- gas-phase ligand exchange Ni(acac)2 + SiH(CH3)3 → NiH(acac) + Si(CH3)3(OC(CH3)(CHC(CH3)(O))), acac: acetylacetonate: ωB97X-D3(BJ) new Ni–H bond length in the first product 1.53 Å, first-product Mayer bond order for the newly created Ni–H bond 0.98, Hirshfeld charge of Ni in the first product 0.32 e, Si–O internuclear separation for the new bond in the second-listed product 1.68 Å, MBO(Si–O) for the new bond in the second product 1.01, Hirshfeld partial charge q(Si) in the second product 0.45 e